When NbBiBa2O6 in R-3 is calculated with r2SCAN+rVV10, the lowest optical phonon frequency ω_opt(Γ) is 24 cm-1 and the maximum phonon frequency ω_max at Γ (with NAC) is 761 cm-1. When CdCa2Sb2 in Cmc21 is calculated with r2SCAN+rVV10, the lowest optical phonon frequency ω_opt(Γ) is 49 cm-1 and the maximum phonon frequency ω_max at Γ (with NAC) is 236 cm-1. When HgYKTe3 in Cmcm is calculated with r2SCAN+rVV10, the lowest optical phonon frequency ω_opt(Γ) is 31 cm-1 and the maximum phonon frequency ω_max at Γ (with NAC) is 185 cm-1. We ran r2SCAN+rVV10 on lutetium chloride in C2/m and found that its lowest optical phonon frequency ω_opt(Γ) is 50 cm-1 and its maximum phonon frequency ω_max at Γ (with NAC) is 281 cm-1. When CdLiSb in F-43m is calculated with r2SCAN+rVV10, the lowest optical phonon frequency ω_opt(Γ) is 131 cm-1, the maximum phonon frequency ω_max at Γ (with NAC) is 271 cm-1 and the mean polar phonon frequency is 153 cm-1. We ran r2SCAN+rVV10 on potassium tetrabromozincate in P21 and found that its lowest optical phonon frequency ω_opt(Γ) is 34 cm-1, its maximum phonon frequency ω_max at Γ (with NAC) is 240 cm-1 and its mean polar phonon frequency is 54 cm-1. We ran r2SCAN+rVV10 on KBiI4O12 in Pnc2 and found that its lowest optical phonon frequency ω_opt(Γ) is 39 cm-1, its maximum phonon frequency ω_max at Γ (with NAC) is 810 cm-1 and its smallest principal static dielectric constant is 13.29. When TlCuPr2 in Fm-3m is calculated with r2SCAN, the lowest optical phonon frequency ω_opt(Γ) is 41 cm-1 and the highest zone-centre vibrational wavenumber excluding the longitudinal-optical (LO) shift is 114 cm-1. We ran r2SCAN+rVV10 on AgAsS2 in Cmc21 and found that its lowest optical phonon frequency ω_opt(Γ) is 31 cm-1 and its maximum phonon frequency ω_max at Γ (with NAC) is 372 cm-1. We ran r2SCAN+rVV10 on Na2Be3Al2F14 in P1 and found that its lowest optical phonon frequency ω_opt(Γ) is 41 cm-1 and its maximum phonon frequency ω_max at Γ (with NAC) is 1009 cm-1. We ran r2SCAN+rVV10 on lead bromide iodide in Pnma and found that its lowest optical phonon frequency ω_opt(Γ) is 19 cm-1, its maximum phonon frequency ω_max at Γ (with NAC) is 139 cm-1 and its smallest principal static dielectric constant is 24.59. We ran r2SCAN+rVV10 on CaI3SCN in Pmn21 and found that its lowest optical phonon frequency ω_opt(Γ) is 28 cm-1 and its maximum phonon frequency ω_max at Γ (with NAC) is 2189 cm-1. We ran r2SCAN+rVV10 on TlKRb2Cl4 in R-3m and found that its lowest optical phonon frequency ω_opt(Γ) is 46 cm-1, its maximum phonon frequency ω_max at Γ (with NAC) is 189 cm-1 and its mean polar phonon frequency is 69 cm-1. We ran r2SCAN+rVV10 on WHfBa2O7 in Ama2 and found that its lowest optical phonon frequency ω_opt(Γ) is 50 cm-1, its maximum phonon frequency ω_max at Γ (with NAC) is 880 cm-1 and its mean polar phonon frequency is 111 cm-1. We ran r2SCAN+rVV10 on Bi2TlCsS4 in Pm and found that its lowest optical phonon frequency ω_opt(Γ) is 38 cm-1, its maximum phonon frequency ω_max at Γ (with NAC) is 264 cm-1 and its mean polar phonon frequency is 73 cm-1. We ran r2SCAN+rVV10 on TaAu3Te4 in P-43m and found that its lowest optical phonon frequency ω_opt(Γ) is 33 cm-1 and its highest vibrational frequency is 192 cm-1.